DFT results

We ran r²SCAN on Ti4CrGe3 (I4/mcm, #140) and found that its states at the Fermi level is 0.56 per eV per atom.

When NiSb(PO4)2 (P21/m, #11) is calculated with r²SCAN+U, the electrons per atom (filled shells, P 3p) is 1.1, the band centre from the valence band top (filled shells, P 3p) is -6.91 eV, the electrons per atom (filled shells, O 2p) is 5.0 and the band centre from the valence band top (filled shells, O 2p) is -4.83 eV.

When Na2VO2(PO4) (P21/c, #14) is calculated with HSE, the calculated band gap is 5.04 eV.

When CrPd14Te (P4/mmm, #123) is calculated with r²SCAN, the formation energy is -0.10 eV per atom.

We ran r²SCAN on TaCo3Ga2 (P-3m1, #164) and found that its calculated band gap with spin-orbit coupling is 0.00 eV.

We ran r²SCAN on BaPdGe2 (Pmmn) and found that its reflectance (450 nm) is 40 %, its reflectance (550 nm) is 41 %, its reflectance (633 nm) is 42 % and its reflectance (650 nm) is 42 %.

When La2ScGe2 (P4/mbm, #127) is calculated with r²SCAN, the log moment slope with log volume is 2.42 and the hydrostatic bulk modulus is 68.6 GPa.

When C16H14Ag4I5N (Pc, #7) is calculated with r²SCAN+rVV10, the nearest neighbours (C–H) is 1.08 Å, the nearest neighbours (C–N) is 1.34 Å, the nearest neighbours (C–C) is 1.37 Å and the nearest neighbours (Ag–I) is 2.80 Å.

When LaNiRhAs2 (P4/nmm) is calculated with r²SCAN, the elastic constant (C11) is 201 GPa, the elastic constant (C12) is 88.9 GPa, the elastic constant (C13) is 101 GPa, the elastic constant (C33) is 218 GPa, the elastic constant (C44) is 81.7 GPa and the elastic constant (C66) is 49.8 GPa.

When Sc2ZrGaO (P4/mmm) is calculated with r²SCAN, the nearest neighbours (Sc–O) is 2.14 Å, the nearest neighbours (Zr–O) is 2.28 Å and the nearest neighbours (Zr–Ga) is 3.02 Å.

We ran r²SCAN shifted to the HSE06 gap on AuV3O9 (C2/c, #15) and found that its refractive index at long wavelengths is 2.10, its electronic permittivity is 4.41, its refractive index at 589 nm is 2.21, its birefringence at long wavelengths is 0.187, its birefringence at 589 nm is 0.222 and its Abbe number is 12.

We ran r²SCAN+rVV10 on Ba3SrS4 (P4/mmm, #123) and found that its electrons per atom (filled shells, Ba 5p) is 6.0, its band centre from the valence band top (filled shells, Ba 5p) is -11.45 eV, its electrons per atom (filled shells, S 3p) is 5.5 and its band centre from the valence band top (filled shells, S 3p) is -0.84 eV.

When PbMgOsO6 (P312) is calculated with r²SCAN, the wavelength (dip in reflectance) is 580 nm and the reflectance (dip in reflectance) is 26 %.

We ran r²SCAN on USnN (P4/nmm, #129) and found that its width of hyperbolic range is 0.00 eV and its mean interband ε2 from 800 to 2500 nm is 27.

We ran r²SCAN on Ta5VIr2 (P-4m2) and found that its mean Bader basin volume (Ta) is 14.8 Å³, its mean Bader basin volume (V) is 11.0 Å³ and its mean Bader basin volume (Ir) is 23.2 Å³.

We ran r²SCAN on Zr2RuZn (P4/mmm, #123) and found that its interband ε2 (3 eV) is 13 and its interband ε2 (5 eV) is 10.

When Rh2Zn5Ga (Pbam, #55) is calculated with r²SCAN, the mean Bader basin volume (Rh) is 17.4 Å³, the mean Bader basin volume (Zn) is 12.4 Å³ and the mean Bader basin volume (Ga) is 12.5 Å³.

When Nb14VGa (P4/mmm, #123) is calculated with r²SCAN, the quadrupole coupling size (Ga) is 1.31 MHz and the highest NQR line (Ga) is 0.654 MHz.

We ran r²SCAN on Ti6PdBi (Pm-3) and found that its states at Fermi level with spin-orbit coupling is 0.69 per eV per atom.

We ran r²SCAN+rVV10 shifted to the HSE06 gap on meyerhofferite (CaB3O3(OH)5·H2O) and found that its refractive index at long wavelengths is 1.55, its electronic permittivity is 2.39, its refractive index at 589 nm is 1.56, its birefringence at long wavelengths is 0.054, its birefringence at 589 nm is 0.055 and its Abbe number is 90. When it is measured, the refractive index is 1.535 (meyerhofferite, at 589 nm, triclinic crystal).

When C20H44N4NiO4P2S4 (P-1) is calculated with r²SCAN+rVV10, the nearest neighbours (N–Ni) is 1.90 Å and the nearest neighbours (P–S) is 1.94 Å.

When Na3Zn2PtO6 (C2/m, #12) is calculated with r²SCAN, the calculated band gap with spin-orbit coupling is 0.00 eV.

We ran r²SCAN on Zr5In4Ga (P4/mmm, #123) and found that its interband ε2 (3 eV) is 16 and its interband ε2 (5 eV) is 13.

We ran r²SCAN on WAlSi (I4mm, #107) and found that its nearest neighbours (W–Si) is 2.60 Å and its nearest neighbours (Al–Si) is 2.67 Å.